Computed values

With DFT (r2SCAN), we obtain for Br$_{3}$ClH$_{3}$I$_{2}$Li$_{3}$ in Cm, #8 ((001) in-plane biaxial strain of +0.5%) a unit-cell parameter a of 7.315 angstrom, a b lattice parameter of 12.83 angstrom, a length of lattice vector c of 7.554 angstrom, a density ρ of 2.932 g/cc, an average nearest-neighbor distance of 2.002 angstrom and a minimum first-shell coordination distance d$_{min}$ of Br of 2.418 angstrom. Calculations on Au$_{3}$PdZr$_{2}$ in P4mm, #99 with hybrid DFT (HSE06) yield a theoretical band gap E$_{g}$ of 0.00 eV. With PET-OMAD-S (machine-learned potential), we obtain for LaPtSb in F$\bar{4}$3m, #216 a bulk modulus of 98 GPa. With PBEsol+DMFT, we obtain for CrNW in P4/nmm, #129 a largest local d moment surviving at long times in the paramagnet of 0.175 μ_B, a largest instantaneous d-electron local moment of 1.856 μ_B and a quasiparticle mass renormalization of 1.189. With PET-OMAD-S (machine-learned potential), we obtain for CHfN$_{2}$Zr$_{2}$ in Imm2, #44 an atomic volume of 12.0 Å^3/atom. With BEEF-vdW, we obtain for ordered In$_{0.5}$Al$_{0.5}$As$_{0.5}$Sb$_{0.5}$ in Pmm2, #25 (+2.4% uniaxial deformation along [010]) an E(ε) − E(0) of 3.619 meV atom⁻¹ and a uniaxial stress σ (positive in tension) of 1.586 GPa. Calculations on ordered Ga$_{0.5}$Al$_{1.5}$PBi in R3m, #160 with DFT (PBEsol) yield an E$_{form}$ of -0.08 eV/atom. With HISS, we obtain for VNi in Cmmm (remark: doubtful: it relaxed to a cell whose proportions differ from the given one's by over 8%) a lowest zone-centre optic mode frequency (negative when imaginary) of -70.42 cm⁻¹. With hybrid DFT (HSE06), we obtain for ordered In$_{0.5}$Al$_{1.5}$NAs in P3m1, #156 (remark: without LO-TO splitting) a highest phonon wavenumber at q = 0 (without LO–TO splitting) of 702 cm⁻¹. With DFT (PBEsol), we obtain for Li$_{3}$Se$_{2}$TaTe$_{2}$ in Cmm2, #35 (+1.5% uniaxial deformation along [010]) an E(ε) − E(0) of 0.239 meV atom⁻¹ and a uniaxial stress σ (positive in tension) of 0.163 GPa. Calculations on As$_{2}$Be$_{3}$H$_{3}$SbSr$_{3}$ in R3, #146 with r2SCAN+D3(BJ)-ATM yield a theoretical band gap E$_{g}$ of 1.85 eV. Calculations on Br$_{2}$Cl$_{4}$Cs$_{2}$Se in I4/mmm, #139 ((001) in-plane biaxial strain of -3%) with DFT (PBEsol) yield a theoretical smallest valence-to-conduction band gap at the same k-point of 2.488 eV. Calculations on BaCu$_{2}$SeTe$_{3}$Ti in P1, #1 with rev-vdW-DF2 (remark: doubtful: it includes the strain energy of another functional's geometry) yield an E$_{form}$ of -0.72 eV/atom. With r2SCAN-L, we obtain for SrZnW2O8 in I-4 an E$_{form}$ of -2.32 eV/atom. With DFT (r2SCAN), we obtain for Cs$_{2}$Se$_{4}$TlV in I$\bar{4}$2m, #121 (0.5 GPa) (remark: without LO-TO splitting) a highest phonon wavenumber at q = 0 (without LO–TO splitting) of 382 cm⁻¹. Calculations on CaAgAs in F-43m with r2SCAN+D3(BJ) yield an E$_{form}$ of -0.70 eV/atom.